Calculated properties

We ran r2SCAN meta-GGA on GaAl3N4 in #215 and found that its lowest optical phonon at the zone centre (negative if imaginary) is 237.6 cm⁻¹.
When SiSn in #51 is calculated with optB86b-vdW (remark: doubtful), the lowest optical phonon at the zone centre (negative if imaginary) is 39.79 cm⁻¹.
When PbMgFeH6 in F-43m is calculated with GGA-PBEsol, the lowest optical phonon at the zone centre (negative if imaginary) is -179.3 cm⁻¹.
We ran GGA-PBEsol on NbO in Pm-3m (+2% biaxial strain in the (001) plane) and found that its lowest optical phonon at the zone centre (negative if imaginary) is 138.2 cm⁻¹.
We ran PET-OMat-S (machine-learned potential) on LiZnPO4 in #82 and found that its lowest optical phonon at the zone centre (negative if imaginary) is 167.7 cm⁻¹.
We ran PET-MAD-S 1.6 (machine-learned potential) on rock-salt ScN in #225 (-2.25% equibiaxial strain in (001), other strain components zero) and found that its lowest optical phonon at the zone centre (negative if imaginary) is 359.2 cm⁻¹.
When ReO3-type WO3 (ε_[001] = +0.8%, uniaxial) is calculated with GGA-PBEsol, the lowest optical phonon at the zone centre (negative if imaginary) is -311.2 cm⁻¹.
We ran GGA-PBEsol on InGaMgO4 in R3m (-3% biaxial strain in the (0001) plane) and found that its lowest optical phonon at the zone centre (negative if imaginary) is 93.99 cm⁻¹, its mean electronic relative permittivity is 3.918, its long-wavelength refractive index (mean over directions) is 1.979 and its birefringence (extraordinary less ordinary index) is -0.035.
We ran MACE-MPA-0 (machine-learned potential) on Hg3SeTe2 in P-3m1 (on the lattice of Pb3SeTe2) and found that its lowest optical phonon at the zone centre (negative if imaginary) is -80.36 cm⁻¹.
We ran PBE+D3(BJ) on InAs in #194 and found that its lowest optical phonon at the zone centre (negative if imaginary) is 76.36 cm⁻¹.
We ran GGA-PBEsol on BaAlSiH in #156 (+3% equibiaxial strain in (10-10), other strain components zero) and found that its lowest optical phonon at the zone centre (negative if imaginary) is 128.8 cm⁻¹.
We ran DFT-LDA on a two-dimensional (2D) nanosheet of VSe2 (with the lattice vectors of VS2) and found that its lowest optical phonon at the zone centre (negative if imaginary) is 148.5 cm⁻¹.
When AgNO2 in #44 (ε_[100] = -1.2%, uniaxial) is calculated with rVV10, the lowest optical phonon at the zone centre (negative if imaginary) is 47.74 cm⁻¹.
When SbSBr in Pnma is calculated with PBE+D3(BJ), the lowest optical phonon at the zone centre (negative if imaginary) is 29.98 cm⁻¹.
When ZrTiN2 in #123 (external pressure of 3 GPa) is calculated with r2SCAN meta-GGA, the lowest optical phonon at the zone centre (negative if imaginary) is 228.3 cm⁻¹.
We ran MACE-MPA-0 (machine-learned potential) on Ga3SbN4 in #38 and found that its lowest optical phonon at the zone centre (negative if imaginary) is 23.38 cm⁻¹.
We ran PET-OMat-S (machine-learned potential) on VGeO4 in #65 and found that its lowest optical phonon at the zone centre (negative if imaginary) is 134.3 cm⁻¹.
When RuPdGeSi in Pmn21 is calculated with SevenNet-0 (machine-learned potential), the lowest optical phonon at the zone centre (negative if imaginary) is 60.14 cm⁻¹.
When MgZnO2 in #115 (+1.8% shear, axes [110] and [001]) is calculated with rigid-ion Morse (force field), the lowest optical phonon at the zone centre (negative if imaginary) is 125.6 cm⁻¹.
We ran GGA-PBEsol on Ge2Si in #225 (with the lattice vectors of Pt2Si) and found that its lowest optical phonon at the zone centre (negative if imaginary) is 216.1 cm⁻¹.
When TaSbO5 in #6 is calculated with GGA-PBE, the lowest optical phonon at the zone centre (negative if imaginary) is 57.77 cm⁻¹, the mean electronic relative permittivity is 4.745 and the long-wavelength refractive index (mean over directions) is 2.178.
We ran SevenNet-0 (machine-learned potential) on GeSb2SeTe3 in #44 and found that its lowest optical phonon at the zone centre (negative if imaginary) is -98.27 cm⁻¹.
We ran MACE-MPA-0 (machine-learned potential) on Ag3Cu3Sn2 in #25 and found that its lowest optical phonon at the zone centre (negative if imaginary) is 38.65 cm⁻¹.
We ran GGA-PBE on GaAlAsSb in #156 (ε_[1-100] = +3.6%, uniaxial) and found that its lowest optical phonon at the zone centre (negative if imaginary) is 47.14 cm⁻¹.
When γ′-Fe4C is calculated with GGA-PBE, the lowest optical phonon at the zone centre (negative if imaginary) is 153.8 cm⁻¹.
We ran GGA-PBEsol on TiGe2O6 in C2 (on the lattice of TiSi2O6) and found that its lowest optical phonon at the zone centre (negative if imaginary) is 94.83 cm⁻¹ and its mean electronic relative permittivity is 3.324.
We ran MACE-MPA-0 (machine-learned potential) on HfMoCN in #156 and found that its lowest optical phonon at the zone centre (negative if imaginary) is 80.26 cm⁻¹.
When LaAlH6 in R-3m (-0.5% biaxial strain in the (0001) plane) is calculated with MACE-MPA-0+D3(BJ) (machine-learned potential), the lowest optical phonon at the zone centre (negative if imaginary) is -288.3 cm⁻¹.
We ran r2SCAN meta-GGA on WZ GaAs (external pressure of 2 GPa) and found that its lowest optical phonon at the zone centre (negative if imaginary) is 58.24 cm⁻¹.
When NiRu in #123 is calculated with GGA-PBEsol, the lowest optical phonon at the zone centre (negative if imaginary) is 186.1 cm⁻¹.
When YVCoCu in Amm2 is calculated with SevenNet-0 (machine-learned potential), the lowest optical phonon at the zone centre (negative if imaginary) is 78.45 cm⁻¹.
When SnSiO4 in #119 is calculated with GGA-PBEsol, the lowest optical phonon at the zone centre (negative if imaginary) is 148.9 cm⁻¹, the mean electronic relative permittivity is 3.720, the long-wavelength refractive index (mean over directions) is 1.929 and the birefringence (extraordinary less ordinary index) is 0.025.